Calculated properties

1. a free-standing (001) film of 6 cation layers cut from tetragonal (P42/nmc) Hf0.5Zr0.5O2, indexed on a 3.6 × 3.6 × 5.2 Å cell, Hf and Zr in alternate planes, with 1 HF taken up on each face per 26 Å² cell: HSE06 on r²SCAN+rVV10 geometries (remark: not checked against measurements; the film left that phase as it relaxed, and what it became depends on the search) excess energy per surface area (mean of both faces, relative to the crystal and free HF at 0 K) -0.235 J/m², energy relative to the bulk monoclinic (P21/c) phase and free HF at 0 K 61.8 meV per cation
2. substrate-free HfO$_2$ film with a thickness of 6 cation layers, cut parallel to the (001) plane of the polar Pca21 crystal, c as the polar axis, each termination takes up 2 H$_2$O per cell of area 26 Å², terminations named for their as-cleaved polarity: r²SCAN+rVV10 (remark: not checked against measurements; the film left that phase as it relaxed, and what it became depends on the search) excess energy per surface area (mean of both faces, relative to the crystal and free H2O at 0 K) -0.117 J/m², energy relative to the bulk monoclinic (P21/c) phase and free H2O at 0 K 12.9 meV per cation